Simulation summary

- tetragonal ordered In0.2Ga0.8As (space group I-4m2, tetragonal): vdW-DF3-opt1 calculated band gap E_g 0.00 eV [experiment: In0.2Ga0.8As (alloy, F-43m): band gap 1.13 eV (film, 300 K, direct, epitaxial single crystal on (100) GaAs, n = 1e17 to 1e18 cm-3, electroreflectance)]
- tetragonal TiZr2Ge2 (space group P4/mbm, tetragonal): PBEsol+DMFT calculated band gap E_g 0.00 eV